Simulation summary

r²SCAN+rVV10 with HSE06 band edges run on SrWO₄ (001) covered by CoAsS (010) finished: valence band offset of the film with respect to the substrate = 3.10 eV, conduction band offset of the film with respect to the substrate = -1.07 eV
HSE06 + spin-orbit coupling run on GaN/In₀.₂₅Al₀.₁₂₅Ga₀.₆₂₅N interface, strained to GaN (0001) finished: conduction band offset of the second layer with respect to the first layer = -0.527 eV, computed E_g(first layer) = 3.22 eV, computed E_g(second layer) = 2.45 eV
r2SCAN meta-GGA run on tetragonal Zr₅MoZn₄ (P4/mmm) finished: net spin moment = 0.00 μB per atom
r2SCAN meta-GGA run on rhombohedral Ba₃Mo₂O₉ (R-3c) finished: ΔE_f = -2.80 eV/atom
r²SCAN with HSE06 band edges run on Co₃Ti on top of amorphous Al₂O₃ (remark: a learned potential made the glass; doubtful) finished: p-type barrier height = 4.17 eV
r²SCAN with hybrid band edges run on 4H-SiC–amorphous Hf₀.₉Al₀.₁O₁.₉₅ interface (remark: a learned potential made the glass) finished: hole barrier height = 2.28 eV
r²SCAN+rVV10 with HSE06 band edges run on CdTe (100) covered by AgScO₂ (01-12) finished: valence band offset of the film with respect to the substrate = -1.29 eV, conduction band offset of the film with respect to the substrate = 0.943 eV
r²SCAN+rVV10 with HSE06 band edges run on MoSe₂ (0001) covered by LiAlGe (110) finished: valence band offset of the film with respect to the substrate = 1.06 eV, conduction band offset of the film with respect to the substrate = -0.0129 eV
r2SCAN meta-GGA run on (30-31) hexagonal ScFeGe surface (P-62m) finished: E_surf = 1.73 J/m²
r²SCAN+rVV10 run on Bi₂O₃ (010)/Sb₂Te₃ (0001) finished: ideal work of separation = 0.271 J/m², minimum distance across the interface d_min = 3.14 Å, interface dipole Δ = -0.133 eV
r²SCAN+rVV10 run on BaSnO₃ (110)/CuInSe₂ (110) finished: ideal work of separation = 1.29 J/m², minimum distance across the interface d_min = 2.21 Å, interface dipole Δ = -0.449 eV
r²SCAN+rVV10 run on R-3m NaN3(01-12) on Pbca HfO2(010) finished: ideal work of separation = 1.08 J/m², minimum distance across the interface d_min = 2.14 Å, interface dipole Δ = -2.03 eV